Simulation summary

Compound & Symmetry & Theory & Volume [Å³ per atom] \\
\hline
Sc$_2$YAl$_3$N$_6$ & P3m1, trigonal & PET-MAD-S 1.6 (machine-learned potential) & 10.3 \\